Simulation summary

| crystal | space group | case | method | work function [eV] |
|---|---|---|---|---|
| hexagonal Ti3Ir2NiGa3 | P-62m | (10-10)-oriented surface, d_slab = 6.1 Å | DFT-PBEsol | 4.5 |